Calculated properties

According to r2SCAN, near-interface regular oxygen atom, a-Al2O3 on a-In3GaZn2O8 (2.0 Å into the amorphous Al2O3 from interface 1, total charge +1, reaction: O-H → H on another O, sought towards the channel's middle) (remark: one path at one site in one model; only H's modes are counted; not checked against measurements) has a vibrational zero-point term in the forward activation barrier for ¹H of -0.125 eV, a zero-point energy contribution to the forward reaction barrier for deuterium of -0.088 eV, a zero-point vibrational energy correction to the reverse activation barrier, ordinary hydrogen (¹H) of -0.131 eV, a change in reverse barrier height due to zero-point energy, D case of -0.093 eV, a ZPE correction to the reaction energy (H) of 0.006 eV and a ΔZPE of reaction for D of 0.004 eV.
According to PBEsol on rescaled r2SCAN geometries, a free-standing 0.51 nm thick (111) film of CoSi (space group P213) (8 atomic layers, unlike faces with the top one Co-terminated and cut 0.71 Å above the next Si layer, 300 K, current along [1-21]) (remark: not checked against measurements; a lower magnetic state may have been missed; functionals differ widely on its moments) has a ballistic conductance divided by width (G_b/W) of 2.67 G₀/nm, a Sharvin conductance per unit cross section G_Sh/A of 0.409 ×10¹⁵ S/m², a specific ballistic conductance (G/A) divided by its bulk value of 5.32, a relative conductivity σ/σ_bulk (constant-τ approximation, same τ for both) of 3.87 and a majority-spin fraction of the ballistic conductance of 44 %.
At the HSE06 level, osmium incorporated on the silicon sublattice (Os_{Si}) in alpha-quartz silica (spin state with total moment 3 μB for defect charge -1 and 2 μB for defect charge -2, metastable form of the defect at charge -2) shows a (−/2−) thermodynamic transition level above the valence band edge of 7.38 eV and a (−/2−) thermodynamic transition level below the conduction band edge of 0.44 eV.
According to RPBE//r2SCAN+rVV10, the reaction Mg* + Hacac(g) → Mg(acac)* + H* (on O) at a top Mg atom (originally bonded to 5 O) on MgO (100) surface, no adsorbates (1.41 nm² slab cell) (remark: not checked against measurements) has a reaction energy for uptake of the ligand of -0.27 eV.
At the harmonic transition-state theory on optB88-vdW//rev-vdW-DF2 level, the elementary step SiCl2I2* + * → SiCl2I* + I* on CoSi2(111) with Si termination (remark: the same calculation in rev-vdW-DF2 missed its lab check on barriers) shows a log10(k_f/s⁻¹) at 200 °C of 8.4, a log10(k_f/s⁻¹) at 300 °C of 9.2, a log10(k_f/s⁻¹) at 400 °C of 9.8, a log10 of the reverse rate constant in s⁻¹ at 300 °C, per site at unit coverages of -1.7 and a base-10 logarithm of the reactive sticking coefficient at 300 °C of -2.3.
According to LAK on r2SCAN geometries, an O atom (bonded to 1 In, 1 Ga and 1 Zn; 3.78 Å from the defect) at an O vacancy (charge +2; the missing O was bonded to 1 In, 2 Ga and 1 Zn; nearest metals Ga at 2.1 Å, Ga at 2.2 Å, In at 2.7 Å, Ga at 3.0 Å and Zn at 3.1 Å) in amorphous InGaZnO_x (In/Ga/Zn molar ratio 2/1/1) (remark: such values missed their lab check; a learned potential made the glass; includes a lasting rearrangement of the glass) has a C_Q (e²qQ/h) of ¹⁷O of 4.36 MHz.
At the scalar-relativistic r2SCAN level, an isolated neutral As–Tc atom pair (in the lowest electronic state located) shows a highest occupied molecular orbital energy at a separation of 0.3 Å of -3.86 eV, a highest occupied molecular orbital energy at a separation of 0.35 Å of -5.40 eV, a highest occupied molecular orbital energy at a separation of 0.4 Å of -5.51 eV, a highest occupied molecular orbital energy at a separation of 0.45 Å of -5.09 eV, a highest occupied molecular orbital energy at a separation of 0.5 Å of -3.93 eV and a highest occupied molecular orbital energy at a separation of 0.6 Å of -4.09 eV.
At the r2SCAN-D4/SMD//B3LYP-D4 with no outer waters and a literature proton hydration energy level, the acid dissociation [Fe(OH)3(H2O)]⁻ ⇌ [Fe(OH)4]²⁻ + H⁺ in aqueous solution (remark: the same calculation in ωB97M-V/SMD missed its lab check; the method's mean absolute error on like measurements is 4.0 log units) shows a −log K_a at 25 °C of 17.6.
At the r2SCAN with HSE06 band edges level, germanium incorporated on the phosphorus sublattice (Ge_{P}) in c-boron phosphide (remark: may be too deep; only probably shallow; this method missed its lab check) shows a (0/−) thermodynamic transition level above the valence band edge of 0.25 eV and a (0/−) thermodynamic transition level below the conduction band edge of 1.71 eV.
At the PBEsol ΔSCF on r2SCAN geometries level, a gold interstitial defect (Au_{i}) in β-silicon nitride (space group P6_3/m) (charge -1, atom: Si with 4 N at 1.73 to 1.74 Å, 4.0 Å from the defect) (remark: such values missed their lab check; the frozen core may make Si's shifts 10 to 20% too large) shows a Si 2p binding energy shift with respect to the pristine bulk of -0.42 eV.
According to r2SCAN-D4//ωB97X-D3(BJ), gaseous NClBr2 (name: dibromochloroamine) (remark: not checked against measurements) has an adiabatic ionisation energy of 9.07 eV, an EA_vert of 1.76 eV, an electron affinity E(optimized neutral) − E(optimized anion) of 2.84 eV and a vertical detachment energy (VDE) of the anion of 3.43 eV.
At the PBEsol level, wurtzite ZnO with Ti on 2.08% of the cation sites and compensating vacancies on 2.08% of the cation sites (stress-free, one quasi-random Zn46TiO48 cell, single domain) (remark: not checked against measurements) shows a C11 of 187 GPa, a C12 of 113 GPa, a C13 of 100 GPa, a C33 of 200 GPa and a C44 of 34 GPa.
At the HSE06 level, mercury incorporated on the gallium sublattice (Hg_{Ga}) in GaN (gallium nitride) (total magnetic moment 1 μB for q = 0 and 0 μB for q = -1) (remark: such values missed their lab check) shows a Franck–Condon relaxation energy in charge state 0 after a vertical transition from charge state -1 of 0.36 eV, a S_HR in charge state 0, from the geometry of charge state -1 of 11, an effective phonon energy at charge 0, 0/-1 configuration coordinate of 25 meV, a Franck–Condon relaxation energy in charge state -1 after a vertical transition from charge state 0 of 0.44 eV, a S_HR in charge state -1, from the geometry of charge state 0 of 12 and an effective phonon energy at charge -1, 0/-1 configuration coordinate of 29 meV.
At the optB86b-vdW on r2SCAN geometries level, an aluminum interstitial defect (Al_{i}) in NbN (niobium nitride) (space group P-6m2) (remark: not checked against measurements) shows an Al defect formation energy (reference: elemental bulk Al) of 7.62 eV.
At the HSE06 ΔSCF on r2SCAN+rVV10 geometries level, a C atom (in C9H24HfN3; bonded to 3 H and N; one of 3 alike) of the adsorbed product of the step Hf(NEtMe)4 → Hf(NEtMe)3* + NEtMe* on Si(100)-p(2×2) (clean, buckled dimers) (θ = 0.85 nm⁻²) (remark: not checked against measurements; the product may have lower forms) shows a C 1s CLS (reference: C bound to 3 H and 1 N in gas-phase TEMAHf) of 0.22 eV.
At the r2SCAN+rVV10//rev-vdW-DF2 level, the reaction Rh(hfac)(CO)2(g) + 1/2 SiH4(g) → Rh(s) + 1/2 SiH3OC(CF3)(CHC(CF3)(O))(g) + 1/2 Hhfac(g) + 2 CO(g) (Hhfac: hexafluoroacetylacetone (enol), hfac: hexafluoroacetylacetonate) (remark: this method missed its lab check, putting depositions too far uphill) shows an E_elec(products) − E_elec(reactants) of 1.16 eV, a reaction free energy at 200 °C with each gas at 1 bar of -0.02 eV, a reaction free energy at 300 °C with each gas at 1 bar of -0.25 eV and a reaction free energy at 400 °C with each gas at 1 bar of -0.48 eV.